Simulation summary

Ca₁₆Mg₇MnBi₁₆ (space group P1)
functional: r2SCAN+rVV10
compression modulus: 33 GPa

α-ThSi2-type calcium disilicide
functional: DFT-r2SCAN
compression modulus: 66 GPa